Task: estimate the r2SCAN result for Pt2Ni2CuRu3 (Fmmm) (+1% biaxial strain in the (001) plane).
Answer: mean density of states in a window of roughly ±0.2 eV centred on E$_{F}$ 1.510 states/eV per atom, strain-induced change in total energy 2.575 meV atom⁻¹ and average in-plane stress (tensile positive) 2.939 GPa